| Crystal | System | Theory | Remark | Result |
|---|---|---|---|---|
| perovskite-phase SrTiO₃ with C occupying 1 of the Ti sites in 4 formula units | stress-free, space group P1, pseudocubic axes a ≤ b ≤ c | r²SCAN+rVV10 | this method missed its lab check; the cell is polar, so this may be a frozen ferroelectric's response; omits the quantum motion that keeps real SrTiO3 non-polar | soft-mode frequency along the a axis 188 cm-1; ω_soft (E ∥ b) 67 cm-1; soft-mode wavenumber along c 67 cm-1; fraction of the a-axis ionic permittivity due to the soft mode 0.11; relative weight of the soft mode in the phonon part of the permittivity (E ∥ b) 0.12; fraction of the c-axis ionic permittivity due to the soft mode 0.25 |
| Ti(CH2) adsorbed on Al-terminated Al3Ti(110) | - | rev-vdW-DF2 | this method missed its lab check; the program warned about an electronic state | formation energy with Ti(s), CH₄(g) and H₂(g) as reference states 1.02 eV |